[r²SCAN] calcium nickel nitride (space group P4₂/mmc): intrinsic resistivity at 300 K = 4.3 micro-ohm cm
[r²SCAN] TiReRuGa (space group F4̄3m): planar-surface αs = 43 %, plasmonic quality factor −ε1/ε2 at 633 nm = 0.00, power reflection coefficient at 633 nm = 42 %, luminous transmittance in daylight (10 nm film) = 23 %, polarization contrast in reflectance at 633 nm = 0 points, mean interband contribution to Im ε between 800 and 2500 nm = 34.4
[r²SCAN+rVV10, for the best-conducting or the mean polarisation] Lu₃ScS₂Cl₄ (space group P3m1): lowest plasmon energy (best-conducting or mean polarization) = 3.31 eV
[GGA-PBEsol] LaAuAl₄Si₂ (space group R3̄m): ρ(300 K) for 8 nm × 8 nm wire = 31.5 micro-ohm cm